Relaxed structures from a DFT study of the reaction Hf-N + HCl → Hf-Cl + H-N of one molecule with one Hf-N bond in amorphous Hf2Si2O5N2

They can include metastable forms, forms that only their symmetry keeps from distorting, and reference structures, such as a clean host or a free molecule. Many lattices were held, and may come from another functional. Learned potentials proposed many of the starting structures, and made any amorphous part.

A cell of the film with the gas or its products, at a minimum along the reaction's path (1 Cl, 1 H, 20 Hf, 20 N, 50 O and 20 Si atoms), relaxed in r2SCAN+rVV10:
112
Lattice="11.173 -0.1768 -0.0694 -0.1798 10.9036 -0.0753 -0.0705 -0.0753 11.4822" pbc="T T T"
Si 7.121 10.255 -0.096
O 7.712 0.919 0.133
O 3.343 8.73 0.302
O 4.813 5.039 0.453
O 9.603 6.185 0.492
N 5.757 7.577 0.599
Hf 9.807 8.325 0.713
O 4.119 0.324 0.99
N 6.59 3.346 1.05
O 0.694 4.707 0.974
Hf 3.807 6.741 1.125
O 10.342 10.21 1.087
Si 7.455 1.964 1.396
O 6.891 9.896 1.539
O 1.404 1.484 1.805
Si 6.701 8.256 1.802
O 8.944 2.203 2.035
O 0.045 7.645 2.046
O 8.26 7.767 2.044
Si 0.378 0.251 2.189
O 3.18 4.982 2.2
Hf 1.852 3.529 2.344
Hf 10.484 5.503 2.349
O 3.626 2.467 2.53
Hf 5.032 3.981 2.455
O 6.543 1.351 2.612
Hf 3.196 0.501 2.753
O 5.784 5.777 2.899
N 3.195 7.596 2.928
N 1.263 10.13 2.92
O 8.719 5.217 3.06
N 11.012 3.61 3.195
Si 9.946 2.312 3.276
O 10.731 0.815 3.382
N 6.194 8.313 3.443
Hf 1.326 8.092 3.613
N 4.296 10.035 3.658
Hf 6.341 10.674 3.653
Hf 7.383 6.436 3.83
Si 4.483 8.281 3.754
O 2.161 3.721 4.371
O 5.388 3.659 4.408
O 8.262 -0.074 4.564
N 0.097 6.416 4.555
O 10.725 8.78 4.624
O 9.331 2.367 4.791
N 2.66 0.907 4.876
Hf 0.584 10.754 4.981
O 8.742 7.075 5.295
Si 2.288 2.445 5.398
Hf 0.091 4.328 5.376
Si 10.323 7.427 5.436
O 4.317 7.932 5.36
O 1.95 9.254 5.395
O 5.665 0.784 5.529
Si 8.985 0.924 5.611
Hf 3.764 10.186 5.656
Si 5.639 4.45 5.759
N 6.733 5.773 5.785
O 0.746 2.454 5.924
N 10.328 0.122 6.234
O 4.303 5.376 6.333
O 3.214 2.98 6.615
O 1.675 5.163 6.633
O 7.931 1.468 6.697
Si 6.319 1.6 6.823
O 5.434 9.405 6.828
N 5.88 3.286 7.001
Si 3.109 4.524 7.044
N 10.134 4.751 6.984
Hf 5.521 7.338 6.98
Hf 8.391 5.991 7.191
N 10.291 7.479 7.218
O 3.526 0.063 7.575
Si 10.671 0.407 7.851
O 7.513 7.847 7.899
Hf 0.554 6.219 7.974
O 1.092 0.326 8.248
O 10.296 1.917 8.162
O 6.007 0.908 8.258
O 7.931 4.104 8.355
O 6.101 5.762 8.403
Si 6.29 4.107 8.455
O 1.857 7.602 8.535
O 3.26 4.593 8.64
Hf 4.923 10.127 8.611
O 9.645 10.311 8.716
Si 2.575 0.498 8.838
Hf 9.917 3.63 8.84
O 4.906 7.962 8.858
Hf 9.323 8.427 8.885
O 3.067 1.973 9.284
O 8.937 6.308 9.428
N 0.38 4.993 9.599
Si 3.609 3.433 9.742
N 5.378 3.55 9.837
N 2.943 10.225 9.87
Hf 6.379 7.493 10.191
Hf 1.767 8.252 10.339
O 10.869 8.211 10.408
N 5.564 9.912 10.601
O 9.103 3.834 10.687
Si 8.747 5.376 10.782
N 8.031 8.838 10.764
Cl 0.047 1.807 10.872
H 1.214 2.389 10.896
O 7.088 5.474 10.908
O 2.518 3.747 10.957
Si 1.363 5.024 10.998
N 2.178 6.475 11.237
Si 6.009 4.231 11.291
Si 3.959 10.046 11.272

A cell of the film after the reaction (1 Cl, 1 H, 20 Hf, 20 N, 50 O and 20 Si atoms), relaxed in r2SCAN+rVV10:
112
Lattice="11.173 -0.1768 -0.0694 -0.1798 10.9036 -0.0753 -0.0705 -0.0753 11.4822" pbc="T T T"
Si 7.119 10.259 -0.077
O 7.654 0.934 0.135
O 3.338 8.715 0.313
O 4.87 5.094 0.472
O 9.622 6.206 0.516
N 5.748 7.598 0.662
Hf 9.813 8.33 0.758
O 4.157 0.303 1.001
O 0.71 4.704 1.013
N 6.623 3.394 1.074
O 10.329 10.216 1.089
Hf 3.804 6.74 1.158
Si 7.434 1.975 1.407
O 6.897 9.909 1.561
O 1.41 1.466 1.763
Si 6.71 8.273 1.847
O 8.911 2.16 2.079
O 0.051 7.633 2.071
O 8.265 7.773 2.077
Si 0.386 0.25 2.167
O 3.18 4.95 2.185
Hf 1.843 3.485 2.342
Hf 10.48 5.49 2.389
O 3.628 2.447 2.547
Hf 5.029 3.972 2.467
O 6.485 1.372 2.607
Hf 3.197 0.481 2.748
O 5.752 5.774 2.949
N 1.263 10.116 2.905
N 3.2 7.577 2.959
O 8.706 5.212 3.074
N 11.003 3.591 3.2
Si 9.943 2.29 3.285
O 10.754 0.809 3.379
N 6.204 8.318 3.485
Hf 1.326 8.079 3.628
N 4.288 10.016 3.671
Hf 6.323 10.697 3.661
Si 4.49 8.267 3.782
Hf 7.369 6.422 3.857
O 5.372 3.641 4.427
O 2.144 3.7 4.375
O 8.266 -0.04 4.52
N 0.079 6.386 4.579
O 10.715 8.754 4.606
O 9.375 2.362 4.825
N 2.661 0.888 4.875
Hf 0.575 10.74 4.967
O 8.723 7.051 5.329
Si 2.296 2.427 5.4
Hf 0.058 4.264 5.406
Si 10.303 7.414 5.433
O 4.314 7.914 5.387
O 1.939 9.239 5.398
O 5.635 0.764 5.539
Si 8.995 0.904 5.617
Hf 3.749 10.175 5.667
Si 5.635 4.428 5.779
N 6.736 5.744 5.804
O 0.758 2.417 5.943
N 10.322 0.056 6.216
O 4.297 5.364 6.358
O 3.214 2.973 6.618
O 7.901 1.418 6.673
O 1.651 5.14 6.69
Si 6.304 1.575 6.829
O 5.451 9.375 6.85
N 5.886 3.26 7.017
N 10.137 4.685 7.039
Hf 5.516 7.298 7.003
Si 3.105 4.511 7.068
Hf 8.406 5.925 7.23
N 10.275 7.471 7.214
O 3.499 0.036 7.594
Si 10.656 0.401 7.835
O 10.147 1.9 7.969
Hf 0.457 6.206 7.956
O 7.524 7.774 8.026
O 1.082 0.38 8.245
O 5.994 0.888 8.269
O 7.951 4.023 8.439
O 6.13 5.71 8.38
Si 6.312 4.064 8.475
O 1.795 7.54 8.566
Hf 4.904 10.111 8.609
O 3.27 4.542 8.666
O 9.646 10.273 8.686
Si 2.556 0.511 8.87
O 4.86 7.928 8.864
Hf 9.323 8.412 8.928
Hf 9.894 3.448 9.023
H 1.147 4.106 9.131
O 3.13 1.959 9.3
O 9.198 6.18 9.401
N 0.545 4.804 9.601
Si 3.67 3.405 9.789
N 5.423 3.548 9.877
N 2.925 10.213 9.887
Hf 6.319 7.562 10.245
Hf 1.756 8.241 10.353
O 10.87 8.204 10.442
N 5.567 9.861 10.601
Cl -0.063 1.997 10.684
O 9.07 3.843 10.823
Si 8.779 5.396 10.803
N 8.031 8.832 10.79
O 7.123 5.553 10.876
O 2.652 3.767 11.027
Si 1.471 4.956 11.106
Si 6.059 4.281 11.309
N 2.16 6.47 11.265
Si 3.952 10.029 11.279

A cell of the film after the reaction (1 Cl, 1 H, 20 Hf, 20 N, 50 O and 20 Si atoms), relaxed in r2SCAN+rVV10:
112
Lattice="11.4538 0.45 -0.1206 0.4542 11.0337 -0.2322 -0.1188 -0.2239 11.1051" pbc="T T T"
N 7.432 10.053 -0.168
Si 10.399 0.831 -0.037
O 0.929 2.57 -0.005
N 7.709 6.596 -0.01
N 4.547 6.996 0.124
Si 7.629 4.901 0.461
Hf 3.092 8.389 0.59
O 9.494 1.88 0.838
Hf 10.814 3.972 0.85
Si 6.112 6.815 0.766
Hf 2.259 0.958 0.877
O 0.566 8.646 0.975
O 0.225 0.22 1.114
O 4.195 1.329 1.305
O 2.929 4.328 1.306
O 8.8 4.316 1.435
N 6.253 5.215 1.435
O 11.504 5.644 1.398
Si 7.291 9.431 1.396
O 6.447 8.094 1.71
Hf 11.077 7.519 1.799
N 2.79 10.219 1.817
O 6.247 10.617 1.86
O 6.661 2.555 2.143
O 8.751 9.304 2.06
O 1.792 2.249 2.611
Hf 0.782 9.945 2.554
Hf 8.602 2.288 2.674
Si 2.804 3.602 2.722
O 1.509 7.155 2.721
O 10.552 3.539 2.971
O 4.156 8.371 3.015
Hf 5.449 1.205 3.18
O 4.297 3.116 3.235
Hf 6.044 4.296 3.224
O 10.898 9.164 3.294
Si 3.584 9.918 3.277
N 10.466 0.928 3.582
O 7.628 0.732 3.656
O 10.705 6.563 3.768
O 5.072 5.904 3.909
Hf 9.157 10.059 3.902
N 2.111 4.465 4.04
N 8.008 3.786 4.088
N 4.058 0.091 4.281
Hf 0.339 2.067 4.279
Si 4.449 7.338 4.318
N 2.185 9.884 4.34
Hf 9.711 4.923 4.378
Hf 1.285 6.35 4.458
H 10.417 0.591 4.561
O 7.924 8.713 4.574
O 5.923 2.617 5.131
N 2.986 7.305 5.17
O 5.459 8.145 5.258
O 2.087 2.318 5.55
N 10.784 3.636 5.578
Si 2.485 3.931 5.606
Si 2.291 8.761 5.698
Si 6.874 8.638 5.801
Hf 2.888 0.364 5.93
O 0.743 8.09 5.932
O 9.978 10.037 5.901
O 8.576 5.325 6.065
Hf 7.858 3.122 6.176
O 3.955 3.993 6.267
Cl 0.227 0.425 6.441
O 1.628 5.064 6.447
O 6.667 10.108 6.408
O 8.082 1.2 6.507
Si 5.028 2.823 6.498
O 9.975 7.453 6.657
Si 10.804 8.833 6.66
O 4.359 1.384 6.915
O 7.371 7.538 6.892
N 3.025 9.716 6.893
Si 8.659 6.587 7.123
Si 10.848 3.658 7.309
N 6.247 3.06 7.66
Hf 9.544 0.526 7.834
N 9.288 3.152 7.839
O 11.125 5.171 7.799
Hf 6.269 0.547 7.907
Si 1.154 5.355 8.048
O 11.012 9.58 8.099
O 0.63 2.46 8.23
O 0.862 6.897 8.365
N 8.694 5.872 8.657
N 8.426 11.007 8.667
O 5.366 10.52 8.777
Hf 3.39 10.01 8.913
O 2.202 4.697 9.038
Si 8.848 4.201 9.138
O 8.694 8.36 9.239
Si 5.996 3.224 9.414
N 10.739 1.12 9.532
Si 0.732 1.579 9.602
N 2.188 0.711 9.823
O 5.807 1.638 9.832
O 4.73 4.074 9.873
Si 8.581 9.854 9.869
Si 8.77 6.922 10.014
Hf 0.305 7.937 9.973
O 2.014 8.972 9.978
N 7.462 3.777 10.08
O 10.048 4.267 10.211
O 10.047 10.139 10.639
Hf 3.22 5.112 10.732
O 10.219 7.192 10.818
O 4.222 9.668 10.835
O 1.796 6.645 10.92
Hf 5.221 0.037 11.032

A cell of the film with the gas or its products, at a minimum along the reaction's path (1 Cl, 1 H, 20 Hf, 20 N, 50 O and 20 Si atoms), relaxed in r2SCAN+rVV10:
112
Lattice="10.8604 -0.0117 -0.0561 -0.0153 11.3344 -0.1012 -0.0542 -0.1021 10.9051" pbc="T T T"
Hf 2.421 6.863 -0.05
O 0.509 10.876 -0.051
O 9.659 8.842 -0.012
Hf 5.599 2.914 0.06
O 3.474 3.3 0.185
N 9.462 4.76 0.226
O 7.362 9.804 0.181
Si 5.887 10.628 0.158
O 7.503 6.849 0.431
H 10.36 5.224 0.456
Hf 9.42 10.853 0.459
Si 10.607 7.76 0.722
Hf 10.564 3 0.841
Hf 5.536 6.005 1.006
Si 8.562 5.815 1.209
O 1.212 8.227 1.401
O 9.958 1.2 1.506
O 7.147 2.618 1.472
Cl 1.352 5.156 1.573
O 1.418 2.295 1.684
N 5.641 10.499 1.826
O 4.365 1.417 1.943
N 5.123 4.16 1.933
O 3.685 6.552 1.935
N 9.681 6.924 1.92
Hf 3.236 3.044 2.247
O 9.017 10 2.236
O 7.541 5.105 2.256
Hf 7.129 9.26 2.293
Si 6.63 3.704 2.537
O 3.145 10.292 2.591
Si 4.419 -0.026 2.705
O 10.168 3.458 2.787
O 6.264 7.441 2.828
Hf 1.792 9.007 3.196
O 0.589 10.643 3.174
Hf 0.58 1.283 3.312
Si 3.331 6.005 3.466
Si 9.835 7.15 3.623
O 3.057 4.44 3.673
O 2.588 1.51 3.884
O 2.121 7.01 3.923
O 7.21 10.247 4.003
O 6.583 3.481 4.147
O 8.366 7.9 4.053
Hf 9.52 10.145 4.177
O 4.751 0.28 4.338
Si 10.28 4.103 4.273
Si 6.881 7.204 4.349
N -0.034 8.414 4.259
N 9.872 0.846 4.502
N 10.319 5.771 4.46
O 4.54 6.394 4.514
O 0.779 3.258 4.836
O 7.348 5.793 4.91
O 3.556 8.836 5.078
Si 3.491 1.046 5.273
N 9.02 3.476 5.254
Si 7.468 4.233 5.318
Si 8.945 1.768 5.508
O 6.071 8.086 5.491
O 7.371 1.383 5.608
Hf 0.899 6.894 5.701
Si 4.494 7.563 5.665
Hf 6.425 11.026 5.745
O 2.469 11.175 5.728
O 3.262 2.634 5.937
O 8.555 10.18 5.989
Si 1.849 3.56 6.071
N 2.099 5.228 6.225
Si 2.807 9.677 6.364
O 4.799 0.983 6.547
N 1.472 8.672 6.707
N 6.917 4.065 6.892
O 9.583 1.356 7.074
N 4.033 6.99 7.175
Hf 5.283 2.843 7.325
N 1.166 2.978 7.544
N 4.052 9.831 7.48
Si 3.101 5.641 7.553
O 0.003 6.608 7.56
Hf 8.938 10.621 7.81
N 6.921 -0.057 7.936
O 4.007 4.287 7.85
Si 10.562 2.343 7.985
O 9.514 3.604 8.272
Si 7.849 4.053 8.328
O 9.226 8.699 8.328
O 0.21 10.505 8.327
Hf 0.537 8.396 8.509
O 6.421 7.991 8.729
O 8.289 5.61 8.772
Hf 4.336 0.038 8.895
Hf 4.449 8.276 8.902
O 4.393 2.177 8.984
N 7.032 2.705 9.055
Hf -0.036 5.222 9.095
N 2.219 5.473 9.083
O 2.398 0.594 9.339
Si 7.174 1.002 9.269
Hf 2.6 3.341 9.29
O 10.802 1.485 9.362
Hf 8.049 7.509 9.478
O 2.304 8.287 9.525
Si 0.88 0.145 9.584
O 8.626 0.359 9.802
N 4.61 9.888 10.131
O 0.763 3.632 10.172
N 0.148 6.832 10.281
N 5.995 0.728 10.446
O 5.896 4.696 10.413
O 4.347 6.891 10.49

A cell of the film after the reaction (1 Cl, 1 H, 20 Hf, 20 N, 50 O and 20 Si atoms), relaxed in r2SCAN+rVV10:
112
Lattice="10.8604 -0.0117 -0.0561 -0.0153 11.3344 -0.1012 -0.0542 -0.1021 10.9051" pbc="T T T"
Hf 5.612 2.935 0.05
Hf 2.434 6.852 -0.032
O 9.726 8.896 0.01
O 0.559 10.949 -0.011
N 9.327 4.695 0.149
O 3.492 3.309 0.191
O 7.39 9.811 0.177
Si 5.918 10.641 0.16
O 7.546 6.883 0.447
Hf 9.468 10.902 0.477
Si 10.637 7.774 0.734
Hf 10.615 3.092 0.891
Hf 5.561 6.026 1.024
Si 8.614 5.83 1.206
O 7.186 2.652 1.435
O 1.248 8.227 1.413
O 10.001 1.263 1.518
Cl 1.31 5.174 1.564
O 1.45 2.336 1.728
N 5.677 10.509 1.83
N 5.152 4.172 1.933
O 3.687 6.539 1.942
N 9.729 6.911 1.923
O 4.394 1.418 1.959
O 9.036 10.036 2.242
Hf 3.277 3.049 2.259
O 7.57 5.135 2.255
Hf 7.161 9.264 2.284
Si 6.671 3.724 2.516
O 3.178 10.286 2.604
Si 4.45 -0.029 2.714
O 10.145 3.545 2.799
O 6.263 7.453 2.825
Hf 1.817 9.006 3.21
O 0.614 10.645 3.169
Hf 0.61 1.277 3.313
Si 3.334 6.007 3.478
Si 9.854 7.158 3.632
O 3.064 4.442 3.678
O 2.615 1.51 3.898
O 2.123 7.009 3.934
O 8.374 7.9 4.032
O 7.234 10.24 4.009
O 6.623 3.472 4.119
Hf 9.538 10.156 4.184
Si 10.294 4.13 4.299
Si 6.887 7.209 4.343
N -0.021 8.427 4.263
O 4.777 0.274 4.35
N 9.896 0.858 4.496
N 10.321 5.794 4.498
O 4.545 6.398 4.524
O 0.797 3.275 4.834
O 7.351 5.795 4.901
O 3.559 8.834 5.099
Si 3.512 1.04 5.281
N 9.037 3.486 5.272
Si 7.48 4.234 5.298
Si 8.963 1.775 5.504
O 6.081 8.085 5.494
O 7.39 1.386 5.595
Hf 0.905 6.899 5.73
Si 4.503 7.562 5.68
Hf 6.454 11.03 5.746
O 2.481 11.175 5.735
O 3.296 2.644 5.94
O 8.582 10.192 5.999
Si 1.871 3.57 6.069
N 2.115 5.238 6.233
Si 2.807 9.678 6.383
O 4.812 0.976 6.558
N 1.472 8.677 6.729
N 6.906 4.059 6.863
O 9.598 1.361 7.065
N 4.043 6.993 7.193
Hf 5.269 2.85 7.309
N 1.193 2.971 7.534
N 4.046 9.836 7.503
Si 3.102 5.649 7.573
O 0.019 6.594 7.592
Hf 8.963 10.632 7.825
N 6.946 -0.042 7.939
O 4.008 4.293 7.863
Si 10.581 2.353 7.967
O 9.527 3.615 8.256
Si 7.859 4.06 8.277
O 9.23 8.704 8.339
O 0.227 10.492 8.372
Hf 0.538 8.384 8.539
O 8.277 5.617 8.741
O 6.419 7.994 8.734
Hf 4.358 0.049 8.902
Hf 4.446 8.286 8.922
O 4.42 2.191 8.988
N 7.068 2.727 9.06
N 2.224 5.468 9.106
Hf -0.048 5.221 9.166
O 2.421 0.629 9.337
Si 7.2 1.019 9.272
Hf 2.608 3.335 9.293
O -0.046 1.498 9.385
Hf 8.049 7.514 9.474
O 2.313 8.282 9.548
Si 0.906 0.169 9.593
O 8.648 0.371 9.813
N 4.632 9.902 10.143
O 0.775 3.617 10.179
N 0.145 6.847 10.295
N 6.019 0.745 10.448
O 5.943 4.718 10.429
O 4.362 6.897 10.509
H 8.459 4.057 10.708

A cell of the film after the gas was taken out (20 Hf, 20 N, 50 O and 20 Si atoms), relaxed in r2SCAN+rVV10:
110
Lattice="10.8604 -0.0117 -0.0561 -0.0153 11.3344 -0.1012 -0.0542 -0.1021 10.9051" pbc="T T T"
O 0.55 10.924 -0.022
Hf 5.617 2.864 0.112
N 9.472 4.714 0.111
O 9.717 8.839 0.063
O 7.361 9.695 0.115
Si 5.904 10.568 0.113
O 3.496 3.285 0.22
O 7.549 6.812 0.474
Hf 9.467 10.867 0.471
Hf 10.498 3.075 0.813
Si 10.669 7.748 0.794
Hf 5.524 5.987 0.996
Si 8.663 5.716 1.163
O 9.953 1.224 1.536
O 7.128 2.591 1.527
O 1.266 8.251 1.452
O 1.39 2.435 1.707
O 3.461 6.41 1.757
N 5.645 10.418 1.781
O 4.416 1.355 1.89
N 9.78 6.831 1.938
N 5.115 4.169 2.011
Hf 3.254 2.962 2.243
O 8.97 10.029 2.228
O 7.62 5.059 2.266
Hf 7.132 9.194 2.263
Si 6.646 3.715 2.576
O 3.151 10.279 2.587
Si 4.433 11.26 2.575
O 10.222 3.605 2.758
O 6.183 7.371 2.769
O 0.55 10.672 3.137
Hf 0.549 1.317 3.28
Si 3.113 5.987 3.329
Hf 1.763 9.056 3.256
O 2.622 4.479 3.384
Si 9.83 7.145 3.632
O 2.598 1.497 3.826
O 1.969 7.02 3.845
O 8.306 7.858 3.947
O 7.173 10.201 3.993
O 6.568 3.466 4.187
N 10.76 8.435 4.248
Hf 9.477 10.169 4.169
O 4.763 0.269 4.313
Si 10.279 4.133 4.29
Si 6.844 7.145 4.273
O 4.34 6.309 4.382
N 9.87 0.858 4.506
N 10.28 5.796 4.542
O 0.727 3.224 4.886
O 7.306 5.771 4.906
O 3.454 8.788 5.012
Si 3.491 1.053 5.237
N 9.012 3.475 5.242
Si 7.466 4.225 5.343
O 5.963 7.995 5.366
Si 8.953 1.777 5.522
Si 4.394 7.481 5.537
O 7.381 1.38 5.625
Hf 6.412 11.029 5.736
O 2.475 11.168 5.68
Hf 0.847 6.893 5.771
O 3.22 2.637 5.875
O 8.524 10.171 5.991
Si 1.819 3.542 6.094
N 2.066 5.216 6.216
Si 2.809 9.676 6.338
O 4.799 1.024 6.515
N 1.461 8.707 6.734
N 6.952 4.08 6.934
O 9.603 1.365 7.095
N 4.007 6.973 7.093
Hf 5.337 2.84 7.363
N 4.121 9.845 7.379
Si 3.095 5.628 7.531
N 1.2 2.969 7.602
O 0.019 6.622 7.66
O 4.016 4.272 7.807
Hf 8.935 10.621 7.811
N 6.914 -0.034 7.941
Si 10.575 2.36 8.005
O 9.533 3.62 8.282
Si 7.877 4.082 8.382
O 9.243 8.724 8.394
O 0.183 10.558 8.362
Hf 0.544 8.414 8.537
O 6.472 7.99 8.635
O 8.313 5.65 8.811
Hf 4.518 8.269 8.795
Hf 4.364 0.036 8.853
O 4.416 2.179 9.01
N 7.049 2.709 9.083
N 2.291 5.498 9.099
O 2.424 0.568 9.314
Si 7.196 1.005 9.283
Hf 2.639 3.386 9.313
Hf 10.749 5.201 9.27
O -0.016 1.584 9.487
O 2.376 8.351 9.464
Si 0.897 0.188 9.601
Hf 8.036 7.561 9.55
O 8.654 0.352 9.806
N 4.637 9.871 10.05
O 0.896 3.752 10.363
O 5.877 4.659 10.444
N 0.28 6.87 10.366
N 6.029 0.697 10.461
O 4.445 6.972 10.467
Hf 2.425 6.863 10.767

A cell of the film after the reaction (1 Cl, 1 H, 20 Hf, 20 N, 50 O and 20 Si atoms), relaxed in r2SCAN+rVV10:
112
Lattice="10.8604 -0.0117 -0.0561 -0.0153 11.3344 -0.1012 -0.0542 -0.1021 10.9051" pbc="T T T"
Hf 5.533 2.736 0.041
O 5.979 4.637 0.008
Hf 2.493 7.015 0.003
O 7.475 9.609 0.057
Si 5.984 10.491 0.072
O 3.588 3.351 0.242
N 9.305 4.637 0.175
O 7.455 6.829 0.533
Hf 9.473 11.021 0.48
O 0.892 5.864 0.632
Hf 10.551 3.113 0.926
Si 10.745 7.133 0.932
Hf 5.45 6.211 1.104
Si 8.463 5.613 1.236
Cl 8.182 1.808 1.331
O 10.685 0.996 1.413
O 1.06 8.21 1.42
O 3.932 1.035 1.627
N 5.78 10.408 1.739
O 1.486 2.676 1.846
O 3.445 6.831 1.885
O 9.209 9.81 2.045
O 5.705 2.692 2.075
N 9.555 6.715 2.071
Hf 7.26 9.131 2.225
Hf 3.353 3.012 2.316
O 7.42 4.899 2.341
Si 4.374 11.094 2.41
O 3.265 9.929 2.498
N 4.73 4.907 2.556
O 10.198 3.673 2.796
Si 6.109 4.032 2.902
O 6.204 7.426 2.866
Hf 1.809 8.823 3.199
Hf 0.749 1.255 3.307
O 0.772 10.61 3.326
Si 3.367 5.891 3.355
O 2.517 4.5 3.454
Si 9.743 7.098 3.736
O 7.38 10.273 3.816
O 2.73 1.584 3.858
O 2.115 6.939 4.008
O 8.266 7.861 4.088
Hf 9.62 10.161 4.077
O 4.748 0.148 4.154
N 10.769 8.362 4.2
Si 10.27 4.16 4.332
N 9.945 0.894 4.381
Si 6.774 7.206 4.425
O 6.244 3.615 4.477
O 4.447 6.388 4.572
N 10.248 5.796 4.665
O 0.685 3.224 4.968
O 7.24 5.831 5.112
O 3.455 8.884 5.122
Si 3.573 0.984 5.167
N 8.914 3.513 5.167
O 7.432 1.367 5.301
Si 8.984 1.811 5.375
Si 7.401 4.252 5.469
O 5.941 8.161 5.483
Hf 6.503 11.065 5.542
Si 4.356 7.589 5.66
O 2.474 11.247 5.696
Hf 0.865 6.911 5.796
O 3.282 2.715 5.89
O 8.585 10.188 5.862
Si 1.813 3.556 6.136
O 4.858 1.026 6.305
N 2.005 5.219 6.317
Si 2.691 9.739 6.384
N 1.369 8.734 6.728
O 9.581 1.518 6.978
Hf 5.033 2.903 7.113
N 6.908 3.883 7.053
N 3.898 7.034 7.184
N 1.279 2.861 7.616
Si 2.969 5.696 7.637
N 3.899 9.917 7.557
N 6.987 0.173 7.719
Hf 8.988 10.729 7.662
O 0.003 6.683 7.788
O 3.929 4.361 7.924
Si 10.581 2.428 7.974
O 0.239 10.708 7.981
O 9.618 3.765 8.251
Si 7.934 4.084 8.399
O 9.131 8.903 8.418
O 6.411 8.058 8.616
Hf 0.401 8.531 8.572
O 8.178 5.653 8.817
Hf 4.484 8.281 8.831
O 4.474 2.184 8.894
Hf 4.179 0.018 9.033
Si 7.217 0.947 9.191
N 2.146 5.546 9.201
O 10.681 1.501 9.345
Si 0.762 0.156 9.423
N 7.392 2.732 9.417
Hf 2.529 3.45 9.385
O 2.295 0.603 9.523
Hf 10.657 5.382 9.501
Hf 8.021 7.562 9.55
O 2.172 8.337 9.575
O 8.603 0.207 9.709
N 4.594 9.822 10.163
N 6.029 0.613 10.344
H 7.969 2.875 10.268
O 0.756 3.608 10.266
N 10.126 7.332 10.265
O 4.412 6.878 10.417
O 0.184 10.384 10.399

A cell of the film after the reaction (1 Cl, 1 H, 20 Hf, 20 N, 50 O and 20 Si atoms), relaxed in r2SCAN+rVV10:
112
Lattice="10.8604 -0.0117 -0.0561 -0.0153 11.3344 -0.1012 -0.0542 -0.1021 10.9051" pbc="T T T"
O 7.517 9.719 0.101
Si 6.001 10.565 0.09
O 0.538 11.071 0.145
Hf 5.584 2.834 0.181
O 3.435 3.303 0.244
N 9.37 4.764 0.201
O 7.515 6.912 0.501
Hf 9.481 11.044 0.518
O 0.995 5.922 0.65
Hf 10.483 3.204 0.863
Si 0.043 7.242 0.98
Hf 5.574 5.984 1.085
Si 8.565 5.796 1.222
O 9.718 1.411 1.471
O 1.189 8.317 1.462
O 7.068 2.576 1.68
N 5.698 10.415 1.746
O 4.385 1.357 1.845
O 1.334 2.364 1.752
O 3.608 6.51 1.842
N 9.677 6.857 2.048
N 5.042 4.151 2.063
O 9.131 9.92 2.145
Hf 7.21 9.205 2.229
Hf 3.228 2.982 2.256
O 7.471 5.119 2.267
Si 4.475 11.263 2.541
O 3.183 10.29 2.601
Si 6.556 3.736 2.662
O 10.249 3.674 2.818
O 6.235 7.454 2.836
Hf 1.711 9.125 3.229
O 0.528 10.823 3.197
O 2.571 4.536 3.344
H 8.79 1.349 3.428
Hf 0.58 1.454 3.387
Si 3.125 6.033 3.36
Si 9.835 7.197 3.719
O 1.981 7.079 3.849
O 2.588 1.529 3.85
O 7.231 10.31 3.883
O 8.342 7.993 4.052
N 9.427 1.087 4.201
Hf 9.422 10.157 4.226
O 4.817 0.349 4.267
O 6.477 3.613 4.282
Si 10.26 4.209 4.348
Si 6.869 7.282 4.342
N 10.779 8.486 4.279
O 4.357 6.294 4.432
N 10.298 5.855 4.618
O 0.677 3.212 4.939
O 7.342 5.906 4.952
O 3.495 8.767 5.035
Si 3.555 1.085 5.238
N 8.935 3.609 5.237
Si 7.415 4.372 5.403
O 5.955 8.083 5.422
Si 8.771 1.939 5.54
Si 4.411 7.472 5.576
O 2.646 11.127 5.63
O 7.224 1.499 5.673
O 3.257 2.687 5.815
Hf 0.888 6.928 5.84
Hf 6.378 11.033 5.757
O 8.268 10.148 5.984
Cl 0.081 11.03 6.041
Si 1.854 3.547 6.104
N 2.077 5.225 6.234
Si 2.882 9.654 6.35
O 4.774 1.052 6.545
N 1.561 8.669 6.807
N 6.946 4.174 6.993
O 9.46 1.638 7.053
N 4.047 6.944 7.13
Hf 5.393 2.838 7.421
N 4.187 9.84 7.399
N 1.264 2.912 7.574
Si 3.098 5.623 7.566
O 0.028 6.611 7.735
Hf 9.016 10.692 7.721
N 6.896 0.041 7.927
O 4.001 4.251 7.851
Si 10.595 2.455 7.998
O 9.179 8.82 8.308
O 9.623 3.759 8.354
Si 7.921 4.11 8.407
O 6.512 8.015 8.551
Hf 0.531 8.42 8.593
O 0.198 10.436 8.642
Hf 4.611 8.25 8.788
Hf 4.417 0.032 8.869
O 8.305 5.668 8.861
O 4.447 2.184 9.071
N 7.107 2.734 9.09
N 2.277 5.526 9.142
Si 7.236 1.03 9.273
Hf 2.595 3.385 9.322
O 2.46 0.545 9.398
O -0.03 1.513 9.364
Hf 10.677 5.376 9.503
Hf 8.095 7.56 9.512
O 2.292 8.311 9.611
Si 0.929 0.203 9.694
O 8.685 0.333 9.746
N 4.729 9.853 10.046
O 0.777 3.653 10.256
N 10.249 7.407 10.262
N 6.109 0.71 10.492
O 4.575 6.943 10.479
O 5.899 4.615 10.554
Hf 2.61 6.805 10.826
